r2SCAN+D3(BJ) run on Mg₂Al₂Se₃Te₂ [P-3m1], neutral aluminum-on-magnesium antisite (AlMg), 36-site supercell (remark: doubtful: the moment doesn't fit the electron count, so bands are partly filled on this k-mesh) finished: total spin moment ms of the cell = 0.675 μ_B, largest on-site spin moment = 0.134 μ_B
r2SCAN run on CaMo₆Te₆ [P-6], neutral tellurium self-interstitial (Teᵢ), 26-site supercell (remark: doubtful: the moment doesn't fit the electron count, so bands are partly filled on this k-mesh) finished: total spin moment ms of the cell = 1.333 μ_B, largest on-site spin moment = 0.750 μ_B
r2SCAN run on Ag2CO3 [P21/m], Mo substituting for Ag, 1 in 12 finished: total spin moment ms of the cell = 4.917 μ_B
mBEEF run on K₂NaBi [P6₃/mmc], neutral sodium vacancy defect (VNa), 32-site supercell finished: total spin moment ms of the cell = 1.001 μ_B, largest on-site spin moment = 0.141 μ_B
PBEsol run on Fr₂GeAs₂ [C2/c], neutral arsenic vacancy defect (VAs), 30-site supercell finished: total spin moment ms of the cell = 1 μ_B, largest on-site spin moment = 0.127 μ_B
rVV10 run on Hf₂Zr₂S₅Se₃ [P3m1], phosphorus-for-sulfur substitution (PS) (site 5 of 5), 1 in every 15 substituted (remark: doubtful) finished: total spin moment ms of the cell = 0.118 μ_B, largest on-site spin moment = 0.031 μ_B
r2SCAN run on Ag2AsOF5 [Imm2], N substituting for O, 1 in 4 finished: total spin moment ms of the cell = 1 μ_B, largest on-site spin moment = 0.641 μ_B
r2SCAN run on K₂NaIrH₆ [Fm-3m], cadmium-for-iridium substitution (CdIr), 1 in every 4 substituted finished: total spin moment ms of the cell = 1 μ_B, largest on-site spin moment = 0.107 μ_B
r2SCAN run on tetragonal SrTiO₃, sodium-for-titanium substitution (NaTi), 1 in every 8 substituted finished: total spin moment ms of the cell = 2.995 μ_B, largest on-site spin moment = 0.271 μ_B
LDA run on La₂NiGeO₆ [C2/m], neutral nickel-on-lanthanum antisite (NiLa), 30-site supercell (remark: not the ground state) finished: total spin moment ms of the cell = 7 μ_B, largest on-site spin moment = 1.503 μ_B
vdW-DF-cx run on Cu₂ZnSnSe₄ [I-42m], lithium-for-tin substitution (LiSn), 1 in every 4 substituted (remark: doubtful) finished: total spin moment ms of the cell = 0.041 μ_B, largest on-site spin moment = 0.003 μ_B
r2SCAN+D3(BJ) run on Sc2In3Ga3N8 [Cm], neutral N vacancy (site 6 of 8), 32-atom cell (remark: doubtful) finished: total spin moment ms of the cell = 0.125 μ_B, largest on-site spin moment = 0.010 μ_B
N12-SX run on VW₃Se₈ [Pmm2], neutral tungsten vacancy defect (Va_W) (site 3 of 3), 24-site supercell (remark: doubtful) finished: total spin moment ms of the cell = 2.647 μ_B
r2SCAN run on KCaCl3 [Cmcm], Na substituting for Ca, 1 in 6 finished: total spin moment ms of the cell = 0.999 μ_B, largest on-site spin moment = 0.159 μ_B
r2SCAN run on NiC4N6 [P42/mnm], Ga substituting for Ni, 1 in 4 finished: total spin moment ms of the cell = 5 μ_B, largest on-site spin moment = 1.638 μ_B
mBEEF run on BaGa4O7 [Pmn21], Pb substituting for Ga (site 2 of 2), 1 in 16 finished: total spin moment ms of the cell = 1 μ_B, largest on-site spin moment = 0.305 μ_B